With ωB97M-V/SMD//B3LYP-D4, we obtain for the aqueous cleavage of the Si-N bond of Si(NH2)2F-NHSiH3 (a cluster model of silicon nitride) by F⁻ (4 further explicit waters, etchant at 1 mol/L, associative path) (remark: this method missed its lab check; probably overstates the barrier, as another protonated group would leave first; ωB97M-V's Si-N barriers are far below those from measured etch rates) a free energy of activation ΔG<sub>act</sub> (25 °C, max. rise from reactants or any prior minimum) of 76.8 kJ/mol and a log10(k<sub>Eyring</sub>/s⁻¹) per bond at 25 °C with 1 mol/L etchant of -0.7.
With binary-encounter-Bethe (BEB) theory on Hartree-Fock orbitals with an ωB97M-V threshold, we obtain for gaseous V(SiH3)3 (name: tris(silyl)vanadium) (remark: not checked against measurements; Hartree-Fock's electronic state may differ from DFT's) a total electron-impact ionization cross section Q<sub>ion</sub>(8 eV) of 0.127 Å², a total electron-impact ionization cross section Q<sub>ion</sub>(10 eV) of 0.868 Å², a total electron-impact ionization cross section Q<sub>ion</sub>(12 eV) of 1.85 Å², a total electron-impact ionization cross section Q<sub>ion</sub>(15 eV) of 4.35 Å², a total electron-impact ionization cross section Q<sub>ion</sub>(20 eV) of 8.54 Å² and a total electron-impact ionization cross section Q<sub>ion</sub>(30 eV) of 14.0 Å².
Calculations on the gas-phase dissociative electron attachment e⁻ + SnMe(OMe)3 → Sn(OMe)3⁻ + CH3 with B2GP-PLYP-D3(BJ)//ωB97X-D3(BJ) (remark: not checked against measurements) yield a thermochemical threshold at 0 K of -0.27 eV.
Calculations on the gas-phase reaction Sc(OtBu)3 → Sc(OH)(OtBu)2 + Me2C=CH2 with transition-state theory on r2SCAN-D4//PBE0-D3(BJ) (remark: not checked against measurements) yield a log10 of the first-order rate coefficient at the high-pressure limit, in s⁻¹, at 200 °C of -14.5, a log10 of the first-order rate coefficient at the high-pressure limit, in s⁻¹, at 300 °C of -9.8 and a log10 of the first-order rate coefficient at the high-pressure limit, in s⁻¹, at 400 °C of -6.4.
With PBE0-D3(BJ)//ωB97X-D3(BJ), we obtain for gaseous GaF3(py) (name: trifluoro(pyridine)gallium) (remark: not checked against measurements) an ionization energy without geometry relaxation of 11.02 eV, a first adiabatic ionization energy (cation fragmented but still loosely held together) of 10.38 eV, an EA (vertical) of 0.83 eV, an EA (adiabatic) of 1.33 eV and a VDE of the anion of 1.68 eV.
With transition-state theory on r2SCAN+rVV10, we obtain for the reaction O-H* + Mo(NtBu)2(NMe2)2 → O-Mo(NtBu)2(NMe2)* + HNMe2 (Mo(NtBu)2(NMe2)2 = bis(tert-butylimido)bis(dimethylamido)molybdenum) on methylated amorphous SiO2 (a model of SiOCH), with 2.8 Si-CH3 and 1.4 OH per nm² (1.45 nm² cell, gas at 10 Pa) (remark: this method missed its lab check on sticking probabilities; one patch of a glass that a learned potential made; the slab may have a lower form) an Arrhenius activation energy of the surface reaction starting from the adsorbed state at 250 °C of 0.14 eV, a base-10 logarithm of the Arrhenius A factor for reaction from the adsorbed precursor state in s⁻¹ at 250 °C of 12.4, a log10 of the surface reaction rate constant relative to the adsorbed state, k in s⁻¹, T = 250 °C of 11.1, a log10 of the backward rate constant (s⁻¹) at 250 °C of 6.1 and a decadic logarithm of the reaction probability per incident molecule at 250 °C of -0.2.
With LAK on r2SCAN geometries, we obtain for an O atom (bonded to 1 Ga and 3 Zn; 3.05 Å from the defect) at interstitial H (charge +1; as a hydroxyl; nearest metals Zn at 2.3 Å, Ga at 2.4 Å, Ga at 2.8 Å, Zn at 3.0 Å and Zn at 3.1 Å) in amorphous oxide of Ga and Zn in the atomic ratio 1:2 (remark: such values missed their lab check; a learned potential made the glass; includes a lasting rearrangement of the glass) a ¹⁷O quadrupolar coupling constant C_Q of -2.97 MHz.
With PBE0-D3(BJ)//ωB97X-D3(BJ), we obtain for the EI fragmentation pathway SnH + e⁻ → Sn⁺ + H + 2e⁻ (gas phase) (remark: not checked against measurements) a thermochemical threshold at 0 K of 9.62 eV.
With optB88-vdW//rev-vdW-DF2, we obtain for SiH<sub>3</sub>I on Co/Si-terminated CoSi(100) (remark: the same calculation in rev-vdW-DF2 missed its lab check on binding energies; some starts fell apart, so it may be short-lived) an adsorption free energy in the harmonic approximation at 200 °C and 10 Pa of -0.69 eV, an adsorption free energy in the harmonic approximation at 300 °C and 10 Pa of -0.43 eV and an adsorption free energy in the harmonic approximation at 400 °C and 10 Pa of -0.18 eV.
With HSE06 + Boltzmann transport with a constant relaxation time, we obtain for B2 HfRh (r2SCAN structure) (remark: the same calculation in r2SCAN missed its lab check on Hall coefficients for a constant mean free path; the lattice has imaginary phonons at 295 K in one or more functionals) an ordinary Hall effect (OHE) coefficient at 295 K (weak field, negative for electrons) of -0.466 ×10⁻¹⁰ m³/C.
Calculations on F substituting for O (FO) in monoclinic HfO<sub>2</sub> (threefold O site, charge -1, no free-carrier scattering, 1e20 defects/cm³) with HSE06 (partly with r2SCAN force constants) + T-matrix and Boltzmann transport (remark: the same calculation in r2SCAN missed its lab check on dopants that give free carriers; the defect's scattering is probably a little low; the change in the bonds probably reaches beyond the atoms calculated; the host's anharmonic force constants fit less well than usual) yield a mean phonon-defect scattering rate at 1.5 THz (force-constant perturbation only) of 1.8 ns⁻¹, a mean phonon-defect scattering rate at 2 THz (force-constant perturbation only) of 6.3 ns⁻¹, a mean phonon-defect scattering rate at 3 THz (force-constant perturbation only) of 44 ns⁻¹, a mean phonon-defect scattering rate at 4 THz (force-constant perturbation only) of 68 ns⁻¹, a mean phonon-defect scattering rate at 6 THz (force-constant perturbation only) of 75 ns⁻¹ and a mean phonon-defect scattering rate at 8 THz (force-constant perturbation only) of 88 ns⁻¹.
Calculations on wurtzite AlN with 4.17% Ga and 4.17% Y on the cation sublattice (stress-free, one quasi-random Al44Ga2Y2N48 cell) with r2SCAN+rVV10 yield a √(C<sub>33</sub>^D/ρ) of 10.46 km/s.
With harmonic transition-state theory on RPBE//rev-vdW-DF2, we obtain for BOH* dissociation to OH* + B* at the (110) surface of molybdenum a decadic logarithm of the forward rate coefficient in s⁻¹ at 200 °C of -5.1, a decadic logarithm of the forward rate coefficient in s⁻¹ at 300 °C of -2.2, a decadic logarithm of the forward rate coefficient in s⁻¹ at 400 °C of -0.1 and a log10(k<sub>rev</sub>/s⁻¹) at 300 °C, per site at unit coverages of 1.8.
With DFT-PBEsol, we obtain for BaIn<sub>2</sub> (Imma) (r2SCAN structure, axes a < b < c) an average Fermi velocity of 5.84 ×10⁵ m/s.
Calculations on the reaction 2 [AlCl3]2(g) + 1/2 [ScCl3]2(g) + 6 H2(g) → Al3Sc(s) + AlCl3(g) + 12 HCl(g) with optB88-vdW//rev-vdW-DF2 (remark: this method missed its lab check, putting depositions too far uphill) yield an electronic energy change of the reaction, ΔE of 16.05 eV, a free energy change of the reaction at 200 °C, 1 bar of each gas of 12.88 eV, a free energy change of the reaction at 300 °C, 1 bar of each gas of 12.23 eV and a free energy change of the reaction at 400 °C, 1 bar of each gas of 11.60 eV.
With ωB97X-D3(BJ), we obtain for gaseous SiF4(thf)⁺ (doublet, in loosely held pieces, cation of: tetrafluoro(tetrahydrofuran)silicon) a zero-point energy correction of 3.483 eV.
Calculations on amorphous InGaZnO<sub>4</sub> with 7.7 HBr nm⁻² adsorbed on the clean surface (1.16 nm² cell) with r2SCAN+rVV10 (remark: a rebuilt layer, which a real surface needn't reach; from a provisional projection; one patch of a glass that a learned potential made) yield an average Br–Ga ICOHP of added Br bonded to 1 Ga of -6.79 eV and a mean ICOBI per Br–Ga bond, added Br with 1 Ga neighbors of 0.95.
Calculations on zinc-blende-type Al<sub>0.83</sub>Sc<sub>0.17</sub>N alloyed with Y at a cation fraction of 2.08% (stress-free, one quasi-random Al39Sc8YN48 cell) with r2SCAN+rVV10 yield an average QTAIM atomic charge of Al of 2.49 e, an average QTAIM atomic charge of Sc of 1.86 e, an average QTAIM atomic charge of Y of 1.94 e and an average QTAIM atomic charge of N of -2.37 e.
With r2SCAN+rVV10//rev-vdW-DF2, we obtain for CHCHCHO* dissociation to CHCHCH* + O* at the (111) surface of copper (remark: not checked against measurements) a reaction energy E<sub>rxn</sub>, non-interacting separate adsorbates of 0.30 eV.
Calculations on the gas-phase reaction Co(iPr-amd)2 → Co(iPr-amd)(CH3) + CH3CH(CH3)NCNCH(CH3)CH3 (iPr-amd: N,N'-diisopropylacetamidinate) with transition-state theory on ωB97M-V//PBE0-D3(BJ) with Lindemann falloff (remark: this method missed its lab check on main-group rates; the saddle lies below the separated products; a bond opens before this saddle, over an unknown barrier) yield a log10 of the upper limit to the rate constant in s⁻¹ at 300 °C in 100 Pa of N<sub>2</sub> of -8.3.
Calculations on gaseous AlH2(OtBu) (name: (tert-butoxo)dihydridoaluminium) with B2GP-PLYP-D3(BJ)//ωB97X-D3(BJ) (remark: not checked against measurements; the ion is at best metastable) yield an EA (adiabatic) of 0.02 eV and a VDE of the anion of 0.85 eV.
Calculations on the reaction Ge (second layer) + Si (top layer) → Ge (top layer) + Si (second layer) (direct exchange between the top two layers; the two bonded atoms swap places directly, with no adatom or vacancy to help) on clean Si(001)-2×1 at an in-plane strain of +1.5% (2.44 nm² cell) with transition-state theory on r2SCAN+rVV10 (remark: not checked against measurements; a bare dimer is flat rather than buckled in some state; a higher saddle may lie on the way; on this stretched face a flat dimer may be lower) yield a decadic logarithm of the kinetic constant for passing over the barrier, k in s⁻¹, at 400 °C of 0.1, a decadic logarithm of the kinetic constant for passing over the barrier, k in s⁻¹, at 600 °C of 3.1, a decadic logarithm of the kinetic constant for passing over the barrier, k in s⁻¹, at 800 °C of 5.1 and a decadic logarithm of the kinetic constant for passing over the barrier, k in s⁻¹, at 1000 °C of 6.4.
Calculations on the reaction Rh(Me-amd)(CO)* → Rh(Me-amd)* + CO* on Si-terminated MnP-type RhSi(011) (axes b < a < c) (Me-amd: N,N'-dimethylacetamidinate) with RPBE//rev-vdW-DF2 (remark: this method puts whole depositions too far uphill) yield a reaction energy E<sub>rxn</sub>, non-interacting separate adsorbates of 0.53 eV.
Calculations on Zn dopant on the Al sublattice at the (11-20)-plane 180° domain wall in wurtzite AlN (the armchair inversion boundary, charge -1, one defect per 107 Å² of wall, wall moving held flat) with r2SCAN on r2SCAN+rVV10 geometries (remark: not checked against measurements; uncorrected for its images' field, which can attract the wall) yield an E<sub>b</sub> (wall step through the defect, easier direction) of 1.969 eV, a domain-wall step barrier through the defect, harder direction of 1.969 eV, an overall barrier to wall passage through the defect, lower-barrier direction of 2.120 eV and an overall energy barrier for the domain wall to pass the defect, harder direction of 2.120 eV.